Compound	Space group	Theory	Result
monoclinic C16H8O8Th	C2/c	r2SCAN+rVV10 shifted to the HSE06 gap	n_b(589 nm) 1.64; refractive index nearly perpendicular to (100) at a wavelength of 589 nm 1.78; principal index of refraction at λ = 589 nm with vibration direction 8° from c 1.85
orthorhombic K2Li4PSb	Pmm2	r²SCAN	effective mass of electrons along the crystallographic b axis 0.25 m_0; effective electron mass in the c direction 0.36 m_0; electron mass parallel to the a-axis 0.47 m_0